Calculated properties

PMe3 adsorbed on α-cristobalite SiO2(101) with 4.9 single silanols per nm², intact molecule, surface coverage 0.61 nm^-2 / r²SCAN+rVV10 / sum of the net atomic Bader charges over the adsorbate: 0.11 e / adsorbate-induced shift of the vacuum level: -0.46 eV
amorphous Si₃N₄, surface groups: 4.3 NH₂/nm² + 4.3 NH/nm², HfCl4 adsorbed on a full inhibitor layer of trichloro(propyl)silane (bound by Si(nPr)Cl3 + H* → SiC3H7Cl2* + HCl; 2.6 per nm²), supercell area of 1.16 nm² / transition-state theory on ωB97M-V//r²SCAN+rVV10 (remark: not checked against measurements; one patch of a glass that a learned potential made; the slab has a lower form; with estimated vibrations) / Arrhenius parameter Ea of molecular desorption at 250 °C: 0.78 eV / log10 of the rate coefficient for molecular desorption in s⁻¹ at 150 °C: 9.5 / log10 of the rate coefficient for molecular desorption in s⁻¹ at 250 °C: 11.3 / log10 of the rate coefficient for molecular desorption in s⁻¹ at 350 °C: 12.5
bare, unpassivated amorphous InGaZnO₄, surface Zn atom (bonded to 3 O, and to Cl of the adsorbate; 1.7 Å below the adsorbate-free surface's top heavy atom) beside reacted BCl3 (split into BCl2 (on O and Zn) and Cl (on Ga)), at a coverage of 0.86/nm² / r²SCAN on r²SCAN+rVV10 geometries (remark: one small patch, and a learned potential made the glass; other products may be lower) / Bader effective charge of zinc in the ground state: 1.29 e / net Bader charge of the core-ionized zinc atom, core-hole charge included: 1.87 e
MFM capacitor at V = 0 (film: Pca21 Hf₀.₅Zr₀.₅O₂ (001), both electrodes: TiB₂ (0001) with B termination), 8 cation planes thick, ordered alloy, AlB2-type TiB2 strained to fit the film, abrupt single-domain model, polarization counted from cubic fluorite, at the interface that the polarization points toward / r²SCAN+rVV10 (remark: not checked against measurements; the film reconstructed here) / N_contacts/A for Zr(film)–B(electrode): 16.4 per nm² / min. contact length (film Zr to electrode B): 2.51 Å / average Zr–B contact length (Zr in the film, B in the electrode): 2.69 Å / N_contacts/A for Zr(film)–Ti(electrode): 2.5 per nm² / min. contact length (film Zr to electrode Ti): 3.58 Å / average Zr–Ti contact length (Zr in the film, Ti in the electrode): 3.66 Å
gas-phase ligand-exchange reaction Ga(CH₃)₃ + SiH₃N(CH₃)₂ → Ga(N(CH₃)₂)(CH₃)₂ + SiH₃CH₃ / r²SCAN-D4//ωB97X-D3(BJ) (remark: not checked against measurements) / enthalpy of reaction at 298 K: -23.1 kJ/mol
CH₂OH on O/Ru(0001) at an O precoverage of 3.9 atoms/nm², A = 1.02 nm² / rev-vdW-DF2 (remark: this method missed its lab check on clean surfaces) / ΔE_form with CH₄, H₂O and H₂ gases as the energy reference: 0.96 eV / change in adsorption energy relative to the clean surface (positive = weaker binding): 0.18 eV
(001)-oriented polar orthorhombic Hf₀.₅Zr₀.₅O₂ (space group Pca2_1) between short-circuited (110)-oriented molybdenum electrodes, 8 cation planes thick, ordered alloy, at +1% biaxial strain, bcc Mo strained to fit the film, abrupt single-domain model, polarization counted from cubic fluorite, at the interface that the polarization points toward / r²SCAN+rVV10 (remark: not checked against measurements; the film reconstructed here) / N_contacts/A for O(film)–Mo(electrode): 12.4 per nm² / min. contact length (film O to electrode Mo): 2.15 Å / average O–Mo contact length (O in the film, Mo in the electrode): 2.23 Å / N_contacts/A for Zr(film)–Mo(electrode): 14.8 per nm² / min. contact length (film Zr to electrode Mo): 2.69 Å / average Zr–Mo contact length (Zr in the film, Mo in the electrode): 3.23 Å
HfO2/SiO2 on Si(001) (model 2), O atom (bonded to 3 Hf at 2.05 to 2.26 Å; 4.9 Å into the amorphous HfO2 from the SiO2/HfO2 interface nearest the channel's lower face) in a stack / r²SCAN ΔSCF on HSE06 geometries (remark: atoms' shifts narrowly missed their lab check; one small model of the interface; includes this model's interface dipole) / O 1s core-electron binding-energy shift ΔEb against the interior average of the amorphous SiO₂ on the top face of the channel: -2.05 eV
2H-MoS2 (P63/mmc), Cl on S's site next to interstitial H, 2H polytype, at the measured lattice, charge 0, atom: S with 3 Mo at 2.38 to 2.42 Å, 3.7 Å from the defect / r2SCAN / ground-state partial charge on sulfur from Bader analysis: -0.64 e / Bader charge difference Δq of S (defective minus pristine crystal): -0.02 e
gas-phase reaction BMe2(OtBu) → BMe2(OH) + Me2C=CH2 / ωB97M(2)//PBE0-D3(BJ) (remark: not checked against measurements) / reaction enthalpy at 298 K: 52.3 kJ/mol
gaseous TaS⁻, triplet, anion of: tantalum monosulfide / ωB97X-D3(BJ) / Ta–S separation: 2.189 Å
gas-phase reaction TiCl3(OSiH3) → TiCl2(OSiH3) + Cl / a collision-limit estimate on CCSD(T)//PBE0-D3(BJ) (remark: not checked against measurements) / upper limit of log10 k∞ (k∞ in s⁻¹) at 200 °C: -24.4 / upper limit of log10 k∞ (k∞ in s⁻¹) at 300 °C: -17.0 / upper limit of log10 k∞ (k∞ in s⁻¹) at 400 °C: -11.8
polar orthorhombic (Pca21) HfO₂, epitaxially strained to the (111) plane of the polar phase at +3% biaxial strain, in its own lowest-energy orientation / r²SCAN+rVV10 (remark: not checked against measurements) / ΔE relative to the polar Pca2_1 film: 0.0 meV per formula unit
gaseous C6H5I, name: iodobenzene / CCSD(T)//ωB97X-D3(BJ) (remark: not checked against measurements) / EA_adiab: 0.40 eV / vertical photodetachment energy of the anion: 1.86 eV
Al(CH₃)₂ on Cu(111) / optB88-vdW//rev-vdW-DF2 (remark: the same calculation in rev-vdW-DF2 missed its lab check) / ΔEf (vs. Al(s), CH₄(g), H₂(g)): 0.27 eV
gas-phase reaction HfCpCl3 + C6H5OH → Hf(OC6H5)CpCl2 + HCl, second reactant: a molecular model of a phenolic hydroxyl; surface modeled: an oxidised carbon mask, or a resist / ωB97M-V//ωB97X-D3(BJ) (remark: not checked against measurements) / enthalpy of reaction at 298 K: 7.9 kJ/mol / ΔrG(100 °C, 1 bar): 23.8 kJ/mol / ΔrG(200 °C, 1 bar): 29.0 kJ/mol / ΔrG(300 °C, 1 bar): 34.3 kJ/mol / ΔrG(400 °C, 1 bar): 39.6 kJ/mol